r²SCAN run on In2Hf5 in C2/m, no. 12 finished: lowest q = 0 optical phonon frequency ν_opt (minus sign if imaginary) = 57.79 cm-1
SevenNet-0 (machine-learned potential) run on PtBa2Si in R3m, no. 160 finished: lowest q = 0 optical phonon frequency ν_opt (minus sign if imaginary) = 36.83 cm-1